Computed values

At the r²SCAN+rVV10 level, Ca(SCN)2 (C2/c) shows a compression modulus of 37 GPa.

According to HSE06, Sr<sub>4</sub>HfTi<sub>2</sub>O<sub>10</sub> (No. 4) has a volume of 13 Å3/atom.

At the PBEsol level, a (11-2) slab of Ti<sub>2</sub>Al<sub>3</sub> (No. 12) shows a work function φ of 4.4 eV.

At the HSE06, as a correction to r²SCAN level, the (010) surface of Hf2ZrO6 (Pbcn) (against: GaN) (remark: about 0.9 eV less on a face of like energy) shows an IP_HSE06 of 8.33 eV and an electron affinity χ calculated with HSE06 of 2.11 eV.

At the r2SCAN level, a (10-1) slab of K<sub>2</sub>CaSnO<sub>4</sub> (No. 13) (remark: on (10−1), next to Ca, K and O) shows a r2SCAN H<sub>2</sub>* dissociation barrier of 0.34 eV, a r2SCAN H<sub>2</sub>(g) dissociative chemisorption barrier of 0.24 eV, a r2SCAN energy of H<sub>2</sub> fragments coadsorbed on neighboring sites of 0.22 eV and an energy of the H<sub>2</sub> dissociation transition state with the r2SCAN functional of 0.24 eV.

At the r2SCAN level, BiW<sub>2</sub>Se<sub>2</sub>S<sub>2</sub>BrCl<sub>2</sub> (No. 1) shows a volume of 26 Å3/atom.

At the r2SCAN level, Nb<sub>3</sub>W<sub>2</sub>Tl (No. 63) shows a formation energy of 0.1 eV per atom.

According to r2SCAN, a (100) slab of ordered ZnSn<sub>0.5</sub>Si<sub>0.5</sub>As<sub>2</sub> (No. 82) has a surface energy γ of 0.8 J/m2.

At the r2SCAN level, Ba<sub>2</sub>Hg<sub>5</sub>In (No. 59) shows a D<sub>calc</sub> of 9.37 g/cm^3, a decomposition energy ΔE<sub>d</sub> (compound minus competing phases) of 36 meV atom⁻¹, a cohesion energy of 1.57 eV per atom and an electronic density of states at the Fermi level N(E<sub>F</sub>) of 0.58 per eV per atom.

At the r²SCAN+rVV10 level, a (11-20) slab of rhombohedral sodium niobate (No. 161) shows a surface energy γ of 1.3 J/m2.

At the r2SCAN level, Hf<sub>4</sub>Mo<sub>4</sub>Re<sub>3</sub>Cu (No. 156) shows a mean energy for a set of vacant lattice sites of 3.19 eV.

According to r2SCAN, a (100) slab of Mn<sub>3</sub>GaN (manganese gallium nitride) (No. 221) (slab: large) has an energy of carbon adsorption with the regularized-restored SCAN (r²SCAN) functional of 2.02 eV, an energy of oxygen adsorption with the regularized-restored SCAN (r²SCAN) functional of -0.95 eV and an E<sub>ads</sub>(C) − E<sub>ads</sub>(O) (r2SCAN) of 2.97 eV.

Experiment gives Ca2Sn (Pnma) a density of 3.47 g/cm³ (single crystal, 273 K). According to r²SCAN+rVV10, Ca2Sn (P4/n) has a D<sub>calc</sub> of 3.22 g/cm^3, a decomposition energy ΔE<sub>d</sub> (compound minus competing phases) of 68 meV atom⁻¹ and a cohesion energy of 3.34 eV per atom.

At the HSE06+D3 level, Rb<sub>8</sub>PbSn<sub>3</sub>Te<sub>12</sub> (No. 5) shows a theoretical VBM–CBM gap of 1.4 eV.

At the PBEsol level, a (10-11) slab of Sc<sub>3</sub>Ni<sub>7</sub>B<sub>2</sub> (No. 194) (no spin) shows a surface energy γ of 2.4 J/m2.

According to r²SCAN+rVV10, Sc2Te3 (P21/m) has a compression modulus of 36 GPa.

According to r2SCAN, a (100) slab of Sr<sub>4</sub>As<sub>2</sub>O (No. 129) has a surface energy γ of 0.6 J/m2.

At the HSE06 level, Hf2Si2Te3S4 (P-1) shows a theoretical smallest direct gap of 0.69 eV and a bandgap calculated with spin–orbit coupling (SOC) of 0.53 eV.

According to HSE06, Sr<sub>3</sub>Ca<sub>3</sub>CuNi<sub>4</sub>O<sub>15</sub> (No. 1) has a theoretical smallest direct gap of 2.31 eV.

According to r2SCAN, a (102) slab of MnNi<sub>2</sub>CdSb<sub>2</sub> (No. 122) has a surface energy γ of 1.0 J/m2.

According to HSE06, Na<sub>7</sub>TlCl<sub>8</sub> (No. 123) has a bandgap calculated with spin–orbit coupling (SOC) of 3.76 eV.

At the r²SCAN+rVV10 level, AgScTe<sub>2</sub> (No. 164) shows a volume of 26 Å3/atom.

At the r2SCAN level, Fe<sub>3</sub>Zn (No. 132) shows a D<sub>calc</sub> of 7.97 g/cm^3, a decomposition energy ΔE<sub>d</sub> (compound minus competing phases) of 20 meV atom⁻¹, a cohesion energy of 3.86 eV per atom and an electronic density of states at the Fermi level N(E<sub>F</sub>) of 0.51 per eV per atom.

At the r²SCAN+rVV10 level, Na<sub>2</sub>Sr<sub>4</sub>Zn<sub>5</sub>Si<sub>5</sub> (No. 160) shows a formation energy of -0.4 eV per atom.